AgGaSeTe (P4mm) / SCAN (remark: doubtful: it includes the strain energy of another functional's geometry) / heat of formation: 0.11 eV per atom
beta-GeTe / PET-MAD-S 1.6 (machine-learned potential) / heat of formation: -0.02 eV per atom [experimental value: GeTe (R3m): formation enthalpy -33.5 kJ/mol, or -0.174 eV/atom]
Rb2SnBrClI4 (I4mm) / DFT-r2SCAN / heat of formation: -1.31 eV per atom
HgPbSeTe (Pmm2) / PET-OMat-S (machine-learned potential) / heat of formation: -0.22 eV per atom
AlBNP (Amm2) / DFT-r2SCAN (remark: doubtful: it includes the strain energy of another functional's geometry) / heat of formation: -0.21 eV per atom
W2Mo2SeSTe6 (Pm) / MACE-MPA-0 (machine-learned potential) (remark: doubtful: it includes the strain energy of another functional's geometry) / heat of formation: -0.31 eV per atom
Re₂VLaSi (C2/m) / DFT-PBE / heat of formation: -0.09 eV per atom
ScAuNa₂F₆ (Fm3̄m) / DFT-PBEsol / heat of formation: -2.51 eV per atom
Cu₃LiO₂ (R3̄m) / DFT-PBEsol / heat of formation: -0.76 eV per atom
TaHfSi₂ (P4/mmm) / rev-vdW-DF2 / heat of formation: -0.34 eV per atom
ordered AlAs₀.₂Sb₀.₈ (R3m) / DFT-PBEsol / heat of formation: -0.15 eV per atom
Zn₄Mg₃O₇ (Cm), Cm order with 43% unlike pairs / MACE-MPA-0 (machine-learned potential) / heat of formation: -2.08 eV per atom
PtCu₂Au (F4̄3m) / r2SCAN+rVV10 (remark: doubtful: it includes the strain energy of another functional's geometry) / heat of formation: 0.02 eV per atom
galena (PbS) (Fm3̄m), started as rocksalt / DFT-PBEsol / heat of formation: -0.55 eV per atom [experimental value: formation enthalpy -99 kJ/mol, or -0.513 eV/atom (298 K)]
Ni₂MnMo (Pmmm) / MACE-MPA-0 (machine-learned potential) (remark: not the ground state) / heat of formation: -0.01 eV per atom
GaV₃ (Cmmm) / SCAN (remark: doubtful: it includes the strain energy of another functional's geometry) / heat of formation: -0.13 eV per atom
In4Ga4P5As3 (Cm) / PBE+D3 (remark: doubtful: it includes the strain energy of another functional's geometry) / heat of formation: -0.31 eV per atom
Cs₄Si₃S₃ (Fmm2) / DFT-r2SCAN / heat of formation: -0.63 eV per atom
CuCr2S4 (C2/m) / SevenNet-0 (machine-learned potential) (remark: not the ground state) / heat of formation: -0.55 eV per atom
Ta₄Fe₂S₅Se₅ (Cm), spins ferromagnetic / DFT (LDA) (remark: doubtful: it includes the strain energy of another functional's geometry) / heat of formation: -0.91 eV per atom
Ga₃Al₃N₄As₂ (Amm2) / PET-OMAD-S (machine-learned potential) (remark: doubtful: it includes the strain energy of another functional's geometry) / heat of formation: -0.31 eV per atom
GeSb₂O₆ (P3̄1m) / DFT-r2SCAN / heat of formation: -1.42 eV per atom
LuAgAs4O12 (P-1) / DFT-r2SCAN (remark: doubtful: it includes the strain energy of another functional's geometry) / heat of formation: -1.46 eV per atom
ReSTe (P-6m2) / PET-OMat-S (machine-learned potential) (remark: doubtful: it includes the strain energy of another functional's geometry) / heat of formation: 0.01 eV per atom
ZnEuP (P6₃/mmc) / PBE+U / heat of formation: -0.74 eV per atom
ordered Ge₀.₂₅Si₀.₇₅O₂ (C2) / WC (remark: doubtful: it includes the strain energy of another functional's geometry) / heat of formation: -2.54 eV per atom
CdS (P-6m2) / optB88-vdW / heat of formation: -0.46 eV per atom [experimental value: CdS (P63mc): formation enthalpy -161.9 kJ/mol (single crystal, 298 K)]
ordered W₀.₅Mo₀.₅Te₂ (P6̄m2) / optB88-vdW / heat of formation: -0.12 eV per atom
PbGeTe2 (R3m) / DFT-PBE (remark: doubtful: it includes the strain energy of another functional's geometry) / heat of formation: -0.20 eV per atom
ordered Nb₀.₂₅Ta₀.₇₅Si (Pmmm) / DFT-PBEsol / heat of formation: -0.34 eV per atom
ordered ReS₀.₅Se₁.₅ (P3m1) / r2SCAN+rVV10 (remark: doubtful: it includes the strain energy of another functional's geometry) / heat of formation: -0.17 eV per atom
CdCu2 (I4/mmm) / DFT-PBE / heat of formation: 0.06 eV per atom [experimental value: CdCu2 (MgZn2 type (C14), P63/mmc): formation enthalpy -6.4 kJ/mol, or -0.022 eV/atom (298 K)]